crystal	system	method	remark	adsorption energy (negative if bound) [eV]
SiH2Cl2 on Si-terminated Mo3Si(110) with 8.9 preadsorbed Si atoms per nm²	slab cell with a surface area of 1.35 nm²	RPBE//rev-vdW-DF2	the same calculation in rev-vdW-DF2 missed its lab check on clean surfaces	0.22